Calculated properties

Compound, Symmetry, Case, Theory, Remark, Result
Zr6SiSb2, No. 157, "Sb_{Zr}^{×} defect (11-fold site), 27-atom supercell, referenced to the pure elements", PBEsol, -, energy of formation 1.72 eV
RhPtAl2, No. 65, "Al_{Pt}^{×} defect, 32-atom supercell, referenced to the pure elements", MS-PBEl, doubtful: it includes the strain energy of another functional's geometry, energy of formation 2.34 eV
ordered In0.6Al0.2Ga0.2P0.2As0.8, No. 5, -, GAM, doubtful: it includes the strain energy of another functional's geometry, enthalpy of formation -0.05 eV per atom
EuMg2Sb2, No. 164, -, PBEsol+SOC, -, electronic DOS in a window of about ±0.4 eV centered on the Fermi energy 1.124 states/eV per atom; largest single-site spin moment (m_max) 6.570 μ_B; maximum on-site orbital magnetic moment (absolute value) 0.250 μ_B
Cu2ZnSiS4, No. 31, "Re_{Si} defect, on 1 of 4 sublattice sites", r2SCAN+D3(BJ), -, net spin magnetization integrated over the cell 1 μ_B; largest single-site spin moment (m_max) 0.481 μ_B
In2AlSb3, Imm2, "(010) surface, 13.5 Å film", PBEsol, -, E_vac − E_CBM 3.93 eV
FrCdI3, No. 12, "(001) slab, film thickness 18.2 Å", PBEsol, -, surface energy per unit area 0.05 J m-2
Mo2C, No. 140, -, PBEsol, -, electronic DOS in a window of about ±0.4 eV centered on the Fermi energy 0.615 states/eV per atom